Simulation summary

Q: What does GGA-PBEsol give for the band of the O-H stretch of weakly hydrogen-bonded OH bonded to Si (the lower in wavenumber of 2 such; one mode per cell) at the reacting site before the step O-H* + Si(nPr)Cl3 → O-SiCl3* + C3H8 on hydroxylated α-cristobalite SiO₂(101) (single silanols, 4.9 OH/nm²) (cell area 1.6 nm²)?
A: The average bond length for the stretching mode is 0.984 Å.